First-principles data

| formula | space group | method | V/N [Å3/atom] |
|---|---|---|---|
| Zr5Bi | C2/m | r²SCAN | 23.4 |